Simulation summary

At the r2SCAN+rVV10 level, zinc-blende BeTe (temperature: 600) shows a lattice thermal conductivity along the most conductive direction at 600 K (BTE, r2SCAN) of 40.21 W/mK, an isotope-pure κph at T = 600 K, averaged over directions (BTE, r2SCAN) of 52.70 W/mK, a τ_4ph⁻¹/τ_tot⁻¹ for heat-carrying modes (r2SCAN-BTE, T = 600 K) of 27.3 %, a thermal-conductivity-weighted median phonon mean free path at 600 K from r2SCAN BTE calculations of 86.8 nm, a BTE-calculated LTC along the a axis at 600 K using r2SCAN of 40.21 W/mK and a lattice contribution to the thermal conductivity along b at 600 K (Boltzmann transport, r2SCAN meta-GGA) of 40.21 W/mK.

At the isotropic Eliashberg theory in r2SCAN level, Ge1 N1 Ti3 (Cmcm, orthorhombic) shows an isotropic Eliashberg Tc of 0.0 K.

According to DFT (r2SCAN), NaPd2Te3 (P-3m1) has a modulus of rigidity of 12 GPa and an elastic modulus (E) of 31 GPa.

According to phonons alone in r2SCAN, at 300 K, P3 Y4 (R-3m, rhombohedral) has an electronic mean free path ℓ at T = 300 K from r²SCAN, with any spin–orbit coupling correction included of 14.2 nm and a ρph(300 K) of 30.49 uOhm cm.

According to DFT (r2SCAN), Au1 Se1 Y2 (Cmcm, orthorhombic) has a thermal-conductivity-weighted median phonon mean free path at 300 K from r2SCAN BTE calculations of 16.5 nm and a τ_4ph⁻¹/τ_tot⁻¹ for heat-carrying modes (r2SCAN-BTE, T = 300 K) of 12.0 %.

According to full matrix elements in PBEsol, on HSE06's bands, diamond cubic Si has an electron mobility μe (full matrix elements) of 1500 cm2/V·s.

According to r2SCAN+U, As2 Mn3 O8 (I-4, tetragonal) has a largest atomic magnetic moment of 4.31 μ_B, a net magnetization of 0.12 T and an E(lowest non-FM order) − E(FM) of -15 meV per magnetic atom.

According to DFT (r2SCAN), the (110) Cr1 Nb1 V1 surface (Imma, orthorhombic) has a surface energy σ of 3.0 J m⁻².

At the phonons at Γ and the response to a field (r2SCAN) level, BaYCuS3 (Cmcm) shows a static dielectric constant εs (AMSET input) of 14.1 and an effective polar optical phonon energy ħω_po of 30 meV.

According to DFT (r2SCAN), Tb2Fe3Al (R-3m) has a redness minus yellowness (a* − b*) of -1.4.

According to r2SCAN+DMFT at 600 K with no U on the anions, N1 Ni1 Sr1 (P4_2/mmc, tetragonal) (double counting: following, bands: r2scan, kelvin: 600, wavelength: 5000) has a band gap in the paramagnetic state (DMFT optics) of 0.0 eV, a DMFT-calculated reflectivity R at λ = 5000 nm of 78 %, an optical absorption coefficient α at λ = 5000 nm (DMFT) of 33.0 per μm, a ratio of DMFT to DFT optical spectral weight up to 0.5 eV of 87 %, an α_sol (flat surface, DMFT) of 60.7 % and a DMFT luminous transmittance of a 10 nm thick metallic film of 71 %.

According to DFT (r2SCAN), KTa3O8 (P21/c) has a heat of formation of -3.0 eV per atom.

At the r2SCAN+rVV10 level, Ga2 La5 Rh1 (I4/mcm, tetragonal) shows a largest atomic magnetic moment of 0.08 μ_B, a net magnetization of 0.00 T, an abs((N_↑ − N_↓)/(N_↑ + N_↓)) at EF of 0.00 % and an E(lowest non-FM order) − E(FM) of -10 meV per magnetic atom.

According to r2SCAN+rVV10, Bi2 Fe1 Lu6 (P-62m, hexagonal) has a bulk modulus B0 of 67 GPa.

At the DFT (r2SCAN) level, Ba2 O6 Tb1 W1 (Fm-3m, cubic) (remark: 4f moments left out; the magnetic order is undecided) shows a net magnetization of 0.0 μB per atom.

According to DFT (r2SCAN), C1 S1 Sc2 (P6_3/mmc, hexagonal) has a modulus of rigidity of 99 GPa and an elastic modulus (E) of 238 GPa.